DFT-r2SCAN run on N on O's site in amorphous In-Ga oxide (In:Ga = 1:5), charge 0, with N bonded to Ga at 1.92 Å, Ga at 1.94 Å, Ga at 1.99 Å (remark: a learned potential made the glass) finished: Bader charge of that N = -1.25 e
r²SCAN-D4//ωB97X-D3(BJ) run on gas-phase dissociation SiMe(OH)3 → SiMe(OH)2 + OH (remark: not checked against measurements) finished: bond dissociation energy (BDE) at 0 K = 5.56 eV
ωB97X-D3(BJ) run on gaseous Mn(MeCp)(CO)3⁺, doublet, cation of: tricarbonyl(methylcyclopentadienyl)manganese finished: Hirshfeld partial charge on manganese = 0.12 e, methylcyclopentadienyl ligand charge (Hirshfeld) = 0.42 e, lowest CO ligand charge (Hirshfeld) = 0.13 e, maximum Hirshfeld ligand charge q_max(CO) = 0.17 e, Hirshfeld spin density on Mn = 0.93, Hirshfeld spin population on the MeCp ligand = -0.01
harmonic transition-state theory on RPBE//rev-vdW-DF2 run on reaction Al(iPr-amd)(C2H5)2* → Al(iPr-amd)(C2H5)* + C2H5* on Al/Ni-terminated NiAl(110), iPr-amd: N,N'-diisopropylacetamidinate finished: log10 of the site-normalized backward rate constant in s⁻¹ at unit coverages, 300 °C = 3.9, reactive sticking coefficient at 300 °C (log10) = -22.9
PW6B95-D3(BJ)//ωB97X-D3(BJ) run on intermediate formed when Rh(CH2CHCH2)(CO)2 undergoes gas-phase ligand exchange with AlH3 to yield RhH(CO)2 and AlH2(CH2CHCH2), spin multiplicity 1, containing both the breaking and the forming bonds (remark: not checked against measurements) finished: H(298 K) − ΣH(free reactants, 298 K) = -74.5 kJ/mol
PBEsol ΔSCF on r²SCAN+rVV10 geometries run on pristine iridium (111) substrate, Cl atom (bonded to Mo, and to Ir of the surface; Cl-Mo 2.42 Å, Cl-surface Ir 2.44 Å) of intact adsorbed MoO2Cl2, surface coverage 0.98 nm⁻² (remark: not checked against measurements; partly dissociated, with a bond stretched by over 18%; at best metastable, as a reacted form is lower) finished: Cl 2p3/2 binding energy plus the adsorbate-free surface's work function minus the 2p3/2 binding energy of Cl bonded to Mo in gaseous MoO2Cl2 = -2.35 eV
r²SCAN+rVV10//rev-vdW-DF2 run on CH2N adsorbed on Pt(111) (remark: the same calculation in rev-vdW-DF2 missed its lab check) finished: ΔE_f (vs. CH4(g), NH3(g), H2(g)) = 1.39 eV
r²SCAN ΔSCF on HSE06 geometries run on Si3N4 film on the Si(001) substrate, Si atom (bonded to 1 H at 1.52 Å and 4 N at 1.80 to 1.92 Å; bonded to the added H; 1.5 Å into the amorphous Si3N4 from the interface) at interstitial H (charge -1; 1.1 Å into the amorphous Si3N4 from the interface) in a stack (remark: atoms' shifts narrowly missed their lab check; one small model of the interface; the frozen core made Si's shifts 12% too large in test molecules) finished: XPS binding-energy shift of Si 2p from the same atom's defect-free value = -1.13 eV
LAK on r²SCAN geometries run on Ta-substituted beta-Ga2O3 (C2/m, Ga-site fraction 1.67%, dopant concentration 6.3×10²⁰ cm⁻³), neutral impurity under periodic boundary conditions, site surrounded by 6 O, cell held at the undoped r2SCAN lattice, without spin-orbit coupling (remark: not checked against measurements) finished: mean energy of the lowest majority-spin Ta d level in the conduction band (above the valence band edge) = 3.28 eV, bottom of the lowest majority-spin Ta d level in the conduction band (above the valence band edge) = 3.20 eV, top of the lowest majority-spin Ta d level in the conduction band (above the valence band edge) = 3.38 eV, occupancy of the lowest majority-spin Ta d level in the conduction band = 100 %, share on Ta of the lowest majority-spin Ta d level in the conduction band = 76 %
HSE06 on r²SCAN geometries run on amorphous InGaZnO4, O atom (bonded to 1 In, 1 Ga and 1 Zn; 3.40 Å from the defect) at an O vacancy (charge 0; the missing O was bonded to 1 In, 1 Ga and 2 Zn; nearest metals In at 1.7 Å, Zn at 1.9 Å, Zn at 2.1 Å, Ga at 2.6 Å and In at 3.3 Å) (remark: such values missed their lab check; a learned potential made the glass; the sign means little, as η is near 1) finished: ¹⁷O quadrupolar coupling constant C_Q = 3.94 MHz
rev-vdW-DF2//r²SCAN+rVV10 run on (010) surface of fluorinated β-Ga2O3, 11.6 F atoms/nm², ligand transfer F* + Al(C2H5)3 → C2H5* + AlF(C2H5)2, which hands C2H5 to a top Ga atom (originally bonded to 3 F and 2 O), A = 1.37 nm² per surface cell (remark: r2SCAN+rVV10 missed its lab check on barriers; a ligand has nearly transferred in the adsorbed state; the saddle may be that of another motion; the surface is metastable, as it has a lower form) finished: activation energy from the adsorbed state = 0.17 eV
r²SCAN molecular dynamics run on SiO2(101) (α-cristobalite) with a surface F density of 4.9 nm⁻², recoil ejection of SiF from the surface, 1.63 nm² cell, 0 K, one simulation of a 24.24 eV kick along the outward normal to the whole SiF unit, which is anchored by 3 Si-O bonds and whose Si sits 1.45 Å below the top atom finished: maximum magnitude of the restoring force acting on the outgoing SiF = 12.26 eV/Å, Δz(SiF) at peak force = 1.02 angstrom, off-normal angle of the SiF trajectory as it gets clear of the surface = 28 degrees, lateral KE of the ejected SiF as it comes clear = 0.72 eV, E_kin (rot. + vib.) of the outgoing SiF as it escapes the surface = 1.42 eV, kinetic energy E_k of the slab as the SiF comes free of the surface = 2.42 eV
PBEsol ΔSCF on r²SCAN+rVV10 geometries run on hydroxylated (-111) surface of monoclinic HfO2 (2.3 terminal OH/nm², 2.3 bridging OH/nm², 2.3 H2O/nm²), surface Hf atom (bonded to 6 O, and to O of the adsorbate; 1.9 Å below the adsorbate-free surface's top heavy atom) beside reacted HCOOH (split into CHO2 (on Hf) and H (on O)), surface coverage 0.76 nm⁻² (remark: its lab check passed, but had no case like this; its calibration, in a metal, may not carry over; other products may be lower; less sure for a transition metal in a compound) finished: Hf 4f7/2 BE (vs. E_vac of the adsorbate-free surface, one-point calibration to experiment) = 20.73 eV
ωB97X-D3(BJ) run on gaseous RuBr2(CO)3⁻, doublet, anion of: dibromotricarbonylruthenium finished: lowest net spin N_α − N_β on one CO ligand (Hirshfeld partitioning) = 0.08, maximum net Hirshfeld spin population (α − β) on one metal-bound CO = 0.12
r²SCAN+rVV10 run on a free-standing (111) film of 5 cation layers cut from polar orthorhombic (Pca21) Hf0.5Zr0.5O2, polar axis c, Hf and Zr in alternate planes, with 1 H2O taken up on each face per 45 Å² cell (remark: not checked against measurements) finished: (d_1,2 − d_bulk)/d_bulk for cation planes numbered from the +P face = -1.4 %, (d_2,3 − d_bulk)/d_bulk for cation planes numbered from the +P face = 0.8 %, (d_3,4 − d_bulk)/d_bulk for cation planes numbered from the +P face = 0.9 %, (d_4,5 − d_bulk)/d_bulk for cation planes numbered from the +P face = 0.4 %
HSE06 on r²SCAN geometries run on F-43m phase of GaAs with Ge-for-Ga substitution at 6.25% of the Ga positions (doping level 1.4×10²¹ cm⁻³), periodic dopants in the neutral charge state, lattice vectors of the r2SCAN-relaxed undoped host, spin-orbit effects omitted (remark: not checked against measurements) finished: conduction band energy at the L point with respect to the CBM in the pristine host = 0.414 eV, L-valley energy relative to the conduction band edge (doped minus undoped) = 0.113 eV
rev-vdW-DF2//r²SCAN+rVV10 run on a-Si3N4 with an areal density of 4.3 per nm² for NH2 and 4.3 per nm² for NH, reaction N-H* + Mo(PhEt)2 → N-Mo(PhEt)(PhEt·H)* (Mo(PhEt)2 = bis(ethylbenzene)molybdenum), slab cell with a surface area of 1.16 nm² (remark: not checked against measurements; a structure isn't fully relaxed; its edge-sharing tetrahedra may be unusually reactive; one patch of a glass that a learned potential made; the slab has a lower form) finished: reaction energy from the separated reactants to the adsorbed products, with the surface annealed = 0.29 eV
PBE0-D3(BJ) on r²SCAN+rVV10 geometries run on Na2Si2O5 with an amorphous structure, reaction Na-O + H2O → Na-OH + H-O of one molecule with one Na-O bond, at one 2.2 Å bond picked for a low transition state and for a low product, with the attacked Na bonded to 3 O, and the leaving O to 1 Si and 2 Na at angles of 87° and 145° to the bond (remark: not checked against measurements; a learned potential made the glass; other bonds change too; the search is unsure in glasses with a metal) finished: initial-state energy (molecule next to the bond) referenced to the free gas and the bare glass = -1.22 eV
RPBE-D3//r²SCAN+rVV10 run on F2(ads) on surface-fluorinated α-phase Al2O3(0001) with 15.3 bridging F per 100 Å², 0.73 intact molecules per nm² (remark: not checked against measurements) finished: ΔE_ads (negative means binding) = -0.05 eV
DFT-r2SCAN run on cubic scandium sesquioxide, Zr_Sc defect, Wyckoff 8a site, 6-fold coordinated by O, mean neighbour distance 2.12 Å finished: Zr–O nearest-neighbour bond length for charge 0 = 2.16 angstrom, distance of the Zr atom from the lattice site, charge 0 = 0.00 angstrom, Zr–O nearest-neighbour bond length for charge -1 = 2.09 angstrom, distance of the Zr atom from the lattice site, charge -1 = 0.30 angstrom
ωB97M-V/SMD//B3LYP-D4 run on rupture of the Si–N linkage of SiF3-N(SiH3)2, a molecular model of silicon nitride, by HF together with H3PO4 in aqueous medium, microsolvated by 3 additional H2O, c(preassociated etchant) = 1 mol/L, associative path (remark: this method missed its lab check; ωB97M-V's Si-N barriers are far below those from measured etch rates) finished: ΔG‡ component at 25 °C from the electronic energy in vacuum = -7.2 kJ/mol, solvation part of ΔG_act (continuum model, T = 25 °C) = 62.3 kJ/mol, ZPE contribution to ΔG‡ at 25 °C = -3.5 kJ/mol, ΔH_therm contribution to ΔG‡(25 °C) = 1.6 kJ/mol, contribution of the entropy of activation to ΔG‡ at 25 °C (−TΔS‡) = -5.4 kJ/mol
r²SCAN-D4//PBE0-D3(BJ) run on the gas-phase reaction GeF2 → GeF + F finished: DH_298 (bond dissociation enthalpy) = 550.4 kJ/mol
DFT-r2SCAN run on trigonal tantalum heminitride (No. 162), Au_Ta defect, Δμ_i ≤ 0 and vacancy E_f ≥ 0 as the only bounds on the rich limits, no limits from other compounds (remark: not checked against measurements) finished: dissolution energy of Au from bulk Au (Ta-rich) = 3.44 eV, dissolution energy of Au from bulk Au (N-rich) = 1.90 eV
r²SCAN+rVV10 run on AlN(10-10), with one NH2 on each top Al and one H on each top N, band of the N-H stretch of weakly hydrogen-bonded NH bonded to three Al (one mode per cell) at the reacting site after the step N-H* + HfCl4 → N-HfCl3* + HCl, 0.9 nm² cell (remark: the product may have lower forms) finished: average length of the bonds undergoing the stretching vibration = 1.027 angstrom, hydrogen-bonded H···Cl separation = 2.55 angstrom